Calculated properties

Calculations on CuGa2AsS2 in I-4m2 (-1% uniaxial strain along [100]) with hybrid DFT (HSE06) yield a computed VBM–CBM gap of 1.14 eV.
Calculations on ZnB2O4 in C2/c with hybrid DFT (HSE06) (remark: doubtful: two programs disagree under PBEsol) yield a unit cell dimension a of 9.249 angstrom.
With AM05, we obtain for NaLi2O3 in R32 a CBM effective mass of 0.72 m0.
With hybrid DFT (HSE06), we obtain for Sc2Al in I4/mmm an E_form of -0.34 eV/atom.
With DFT (PBEsol), we obtain for PdCu2Al3 in P4/mmm a lowest Γ-point phonon frequency excluding acoustic modes (imaginary reported as negative) of 99.04 1/cm.
Calculations on MnIr7 in Fm-3m with PBEsol+DMFT (remark: not the ground state) yield a largest long-lived d-shell local moment in the paramagnetic state of 2.691 μB and a largest instantaneous d-electron local moment of 3.121 μB.
With r²SCAN+D4+SOC, we obtain for Bi4S4Br2ICl in Fmm2 (remark: doubtful: the cell and its end members may not have kept one structure) an enthalpy of mixing ΔH_mix from the Pmm2 end members Bi2S2BrI and Bi2S2BrCl of 4.998 meV atom⁻¹.
With DFT (r2SCAN), we obtain for Ga2AlN2P in P3m1 (+2% biaxial strain in the (11-20) plane, other dimensions held) an average distance from each atom to its closest neighbor of 2.040 angstrom, a shortest center-to-vertex distance in the Ga coordination polyhedron of 1.981 angstrom and a maximum first-shell Ga–neighbour separation r_max of 2.065 angstrom.